3R-silver aluminium oxide by SevenNet-0 (machine-learned potential) => lowest optical phonon at the zone centre (negative if imaginary) 88.69 cm⁻¹
C2GaV (P3m1) by PET-OMAD-S (machine-learned potential) => lowest optical phonon at the zone centre (negative if imaginary) 57.11 cm⁻¹
Cd4S3Te5Zn4 (P3m1) by Stillinger-Weber (force field) => lowest optical phonon at the zone centre (negative if imaginary) 23.80 cm⁻¹
Ba3O9Sn2Zr (Cmmm) by MACE-MPA-0+D3(BJ) (machine-learned potential) => lowest optical phonon at the zone centre (negative if imaginary) 77.80 cm⁻¹
MoO6S (P4212) by DFT (LDA) => lowest optical phonon at the zone centre (negative if imaginary) -481.6 cm⁻¹
C, sheet, +1.5% uniaxial strain along a shortest lattice vector by LCBOP (force field) => lowest optical phonon at the zone centre (negative if imaginary) 824.3 cm⁻¹
CaCoF4 (Cmmm) by PET-OMat-S (machine-learned potential) => lowest optical phonon at the zone centre (negative if imaginary) 34.60 cm⁻¹
HgPtSe2 (C2/m) by PET-MAD-S 1.6 (machine-learned potential) (remark: doubtful: it relaxed to a cell whose proportions differ from the given one's by over 8%) => lowest optical phonon at the zone centre (negative if imaginary) 50.89 cm⁻¹
rock-salt sodium fluoride, +1% (111) biaxial strain by DFT-PBE => lowest optical phonon at the zone centre (negative if imaginary) 219.9 cm⁻¹, mean electronic relative permittivity 1.849, long-wavelength refractive index (mean over directions) 1.360, birefringence (extraordinary less ordinary index) 0.000 [measured: unstrained NaF (Fm-3m): refractive index = 1.326 (single crystal, visible); unstrained NaF (rocksalt, Fm-3m): electronic permittivity = 1.74 (long-wavelength electronic)]
CdMgS2 (P3m1) by PET-MAD-S 1.6 (machine-learned potential) => lowest optical phonon at the zone centre (negative if imaginary) 64.83 cm⁻¹
beryllium dichloride (BeCl2) (P-3m1) by PBE+D3 => lowest optical phonon at the zone centre (negative if imaginary) 88.32 cm⁻¹, mean electronic relative permittivity 3.503
K4SnTe4 (P-43m) by DFT-PBE => lowest optical phonon at the zone centre (negative if imaginary) 16.49 cm⁻¹
B3 zinc monoxide, applied [001]–[110] shear of +5.4% by DFT-PBEsol => lowest optical phonon at the zone centre (negative if imaginary) 381.1 cm⁻¹
anduoite (ruthenium diarsenide), -0.75% [010] uniaxial strain by DFT-PBE => lowest optical phonon at the zone centre (negative if imaginary) 124.7 cm⁻¹
BaCd3S4 (Pm-3m) by DFT-PBE => lowest optical phonon at the zone centre (negative if imaginary) -84.85 cm⁻¹
trimagnesium diarsenide (Mg3As2) (Pn-3m), +2.4% (001) biaxial strain, out-of-plane dimension fixed by DFT-r2SCAN => lowest optical phonon at the zone centre (negative if imaginary) 13.19 cm⁻¹
fluorite MgF2 (Fm-3m), -3% uniaxial strain along [110], other dimensions held by PET-OMAD-S (machine-learned potential) => lowest optical phonon at the zone centre (negative if imaginary) 253.4 cm⁻¹
ScTeCl, sheet by DFT-r2SCAN => lowest optical phonon at the zone centre (negative if imaginary) 34.25 cm⁻¹
AlGaN2 (P3m1), -3% (0001) biaxial strain by PET-MAD-S 1.6 (machine-learned potential) => lowest optical phonon at the zone centre (negative if imaginary) 184.9 cm⁻¹
HINaRb (P4mm) by DFT-PBE => lowest optical phonon at the zone centre (negative if imaginary) 34.20 cm⁻¹, mean electronic relative permittivity 2.779, long-wavelength refractive index (mean over directions) 1.667, birefringence (extraordinary less ordinary index) -0.051
Co2Fe5 (Fmmm) by MACE-MPA-0 (machine-learned potential) => lowest optical phonon at the zone centre (negative if imaginary) 63.64 cm⁻¹
cubic calcium metastannate by CHGNet 0.3.0 (machine-learned potential) => lowest optical phonon at the zone centre (negative if imaginary) -144.0 cm⁻¹
CdCrTe2 (R3m) by PET-OMat-S (machine-learned potential) => lowest optical phonon at the zone centre (negative if imaginary) 31.36 cm⁻¹
wurtzite CdO (P63mc) by PET-OMat-S (machine-learned potential) => lowest optical phonon at the zone centre (negative if imaginary) 65.25 cm⁻¹